Simulation summary

Task: estimate the DD-PBE0 on HSE06 geometries result for substitutional Mn on the Si site in zincblende SiC (3C polytype, charge -1, spin 2, about Cs symmetry, nucleus: Si with 4 C at 1.86 to 1.90 Å, 3.07 Å from the atom with the most spin, mean of 4 alike, the higher in isotropic coupling's size of 2 such) (remark: the isotropic part lacks core polarization).
Answer: isotropic ²⁹Si hyperfine coupling a -8.14 MHz and axial ²⁹Si hyperfine coupling b (A∥ = a + 2b) -0.58 MHz